DFT results

Formula & Symmetry & System & Theory & Result \\
\hline
As1 Lu4 Te3 & Cmmm & - & r²SCAN & d$_{max}$ from Te to its first coordination shell 3.224 angstrom \\
W3ZrS6Te2 & Imm2 & +1% uniaxial strain along [001] & r²SCAN+D3(BJ) & d$_{max}$ from Te to its first coordination shell 2.735 angstrom; average transverse strain -0.175 % \\
In3 S4 Sb1 Te2 & Cm & uniaxial [001] strain of -0.8% & HSE06 & d$_{max}$ from Te to its first coordination shell 3.024 angstrom \\
Cd1 Mn1 Te2 & Cm & (001) biaxial strain, ε = -1% & r²SCAN & d$_{max}$ from Te to its first coordination shell 2.835 angstrom; perpendicular strain ε$_⊥$ along the (001) normal 0.813 % \\